stannite CuZn2InS4 (I-42m), Cu vacancy, in the growth that favours it most; r2SCAN with HSE06 band edges; formation energy with Fermi level in mid gap 0.19 eV
Mg<sub>2</sub>ZnP<sub>2</sub> (P3m1, No. 156), P vacancy, position 1a, x/a = 0, y/b = 0, z/c = 0.61; r2SCAN with HSE06 band edges (remark: further charges may be stable); zero phonon line (hole capture at charge 0) 1.22 eV; relaxation energy (hole capture at charge 0) 0.34 eV; mean phonon energy (hole capture at charge 0) 27 meV; classical barrier to nonradiative capture (hole capture at charge 0) 0.57 eV; emission peak if radiative (hole capture at charge 0) 0.88 eV; emission width at 300 K (hole capture at charge 0) 0.33 eV